First-principles data

## Hf2ZrCoNi2Al3 (Amm2)
r²SCAN results
mean interatomic distance between hafnium and its 11 nearest neighbouring atoms: 2.845 Å